Formula, Space group, Case, lab value, Method, Result
Mg3PbO4, I4mm, -, -, HSE06@PBE, calculated VBM–CBM gap 3.61 eV
hexagonal La2O3, "P-3m1, trigonal", "(0001) face, 6.0 Å thick film", -, r²SCAN, ionization energy 5.79 eV
In5GaSb3As3, Cm, -, -, r²SCAN, mass per unit volume 5.555 g cm⁻³; average nearest-neighbor distance 2.646 angstrom; lattice parameter a 19.30 angstrom; cell parameter along the b axis 4.435 angstrom; unit-cell edge length c 8.856 angstrom; lattice parameter β (conventional cell) 103.2 deg
SnGeBi4Te8, C2/m, -, -, rev-vdW-DF2, hole effective mass m_h* harmonically averaged over directions 0.089 m₀
β-Si3N4, -, "(0001) face, 4.4 Å thick film", bulk Si3N4 (amorphous): band gap 5.0 eV (approximate value), HSE06@PBE, calculated VBM–CBM gap 2.70 eV
WMo2S3Se3, "Cm, monoclinic", -, -, HSEsol, calculated VBM–CBM gap 1.21 eV
SnC2Si2, "Cm, monoclinic", -, -, MACE-MPA-0 (machine-learned potential), atomic volume 14.5 Å3/atom
Sr3P4, Fdd2, "(010) surface, 8.6 Å film", -, rSCAN, electron affinity (EA) 2.08 eV
Ti4NbRuC3N3, Pm, -, -, GGA-PBEsol, DOS within ~0.4 eV of E_F 0.308 states/eV per atom; mixing energy relative to Ti4Nb2C3N3 and Ti4Ru2C3N3 in the Pm structure -24.97 meV/atom
FeMoSi2, "P21, monoclinic", "(001) face, 4.7 Å thick film", -, PET-OMat-S (machine-learned potential), surface formation energy 2.35 J m-2
rock-salt LaSe, Fm-3m, "(110) surface, 12.8 Å film", -, GGA-PBE, workfunction 2.12 eV
Ru2Si, "Pnma, orthorhombic", "neutral Ru on the Si site, 24-atom cell, Ru-rich growth conditions", -, PET-OMat-S (machine-learned potential), formation enthalpy 0.71 eV